{"compound": "cubic Mo", "space_group": "Im-3m", "system": "foreign Zn atom on the (110) crystal face, surface: vicinal (5 4 -1), unreconstructed, step direction: [1-11], terrace width: 11.5 Å, coverage: 1 Zn per 8.1 Å of step, site: step-attached adatom", "method": "PBEsol", "height h above the ideal (unrelaxed) step edge [Å]": -0.16, "lateral distance from the unrelaxed step edge (positive towards the lower terrace) [Å]": 2.45, "d_min(Zn-Mo) [Å]": 2.57}
{"compound": "cubic W", "space_group": "Im-3m", "system": "foreign Sn atom on the (110) crystal face, stepped (5 4 -1) surface without reconstruction, 11.6 Å terraces, steps parallel to [1-11], one first-layer W at the bottom of the step replaced by Sn every 8.2 Å along the step", "method": "PBEsol", "remark": "the guest largely left this site as it relaxed", "height h above the ideal (unrelaxed) step edge [Å]": -1.14, "lateral distance from the unrelaxed step edge (positive towards the lower terrace) [Å]": 1.90, "d_min(Sn-W) [Å]": 2.70}